r²SCAN+rVV10 predicts that Rb2Cd2Te2Se (C2/m) has a 5p orbital population per Te atom (occupied states) of 5.1, a normalized first moment of the occupied Te 5p projected density of states about the VBM of -1.61 eV, a 4p orbital population per Se atom (occupied states) of 5.3 and a normalized first moment of the occupied Se 4p projected density of states about the VBM of -1.08 eV.
r²SCAN+rVV10 predicts that Bi2SnAu3 (No. 63) has a 5d orbital population per Au atom (occupied states) of 9.6, a centre of gravity of the occupied Au 5d states with respect to the Fermi energy of -5.04 eV, a 5s orbital population per Sn atom (occupied states) of 1.7, a centre of gravity of the occupied Sn 5s states with respect to the Fermi energy of -7.26 eV, a 5p orbital population per Sn atom (occupied states) of 2.6 and a centre of gravity of the occupied Sn 5p states with respect to the Fermi energy of -3.55 eV.
r²SCAN gives Zr4C2AsS (P-6m2) a 4d orbital population per Zr atom (occupied states) of 2.9, a centre of gravity of the occupied Zr 4d states with respect to the Fermi energy of -3.10 eV, a 2p orbital population per C atom (occupied states) of 3.3, a centre of gravity of the occupied C 2p states with respect to the Fermi energy of -3.10 eV, a 4s orbital population per As atom (occupied states) of 1.5 and a centre of gravity of the occupied As 4s states with respect to the Fermi energy of -10.79 eV.
r²SCAN predicts that Al3Au7 (No. 186) has a 5d orbital population per Au atom (occupied states) of 9.7, a centre of gravity of the occupied Au 5d states with respect to the Fermi energy of -5.01 eV, a 3p orbital population per Al atom (occupied states) of 2.4 and a centre of gravity of the occupied Al 3p states with respect to the Fermi energy of -4.39 eV.